DFT results

| formula | symmetry | method | enthalpy of formation [eV per atom] | experiment |
|---|---|---|---|---|
| ordered NiSi0.25Ge0.75 | I4mm, No. 107 | MACE-MPA-0 (machine-learned potential) | -0.24 | - |
| B20 nickel monosilicide | - | BLYP | -0.13 | NiSi (Pnma): formation enthalpy = -85.772 kJ/mol |